Calculations on 4H-SiC (biaxially strained by -1.5% in the (11-20) plane, cell otherwise fixed) with DFT-LDA yield a calculated electronic band gap of 2.1 eV. When unstrained SiC (4H, P63mc) is measured, the band gap is 3.2 eV (298 K).
Calculations on Al2V5TiC4 [P3m1, No. 156] with HSE06 hybrid DFT (remark: doubtful: it includes the strain energy of another functional's geometry) yield a formation energy from the elements of -0.7 eV/atom.